{"formula": "CoSi₂/H-terminated diamond(001) contact", "xc": "r²SCAN", "interface energy [J/m2]": 2.12}
{"formula": "LaSi₂/Ge(001) contact", "xc": "r²SCAN", "interface energy [J/m2]": 0.00}
{"formula": "W/ZnO(000-1) contact", "xc": "r²SCAN", "interface energy [J/m2]": 0.41}
{"formula": "CoGa/AlN(000-1) contact", "xc": "r²SCAN", "interface energy [J/m2]": 1.54}
{"formula": "MoB on β-Ga2O3(001)", "xc": "r²SCAN", "interface energy [J/m2]": 2.19}
{"formula": "Mo3Si on InGaAs2(001)", "xc": "r²SCAN", "interface energy [J/m2]": 1.19}
{"formula": "LaCu2 on GaAs(001)", "xc": "r²SCAN", "interface energy [J/m2]": -1.34}
{"formula": "TaRu/3C-SiC(001) contact", "xc": "r²SCAN", "interface energy [J/m2]": 0.38}